At the r2SCAN+SOC level, electron carriers in AgO8ScSe2 (space group C2/m) shows a S (300 K, doping 1e+18 cm⁻³) of -439 uV/K, a S (300 K, doping 1e+19 cm⁻³) of -251 uV/K, a S (300 K, doping 1e+20 cm⁻³) of -123 uV/K and a S (300 K, doping 1e+21 cm⁻³) of -47 uV/K.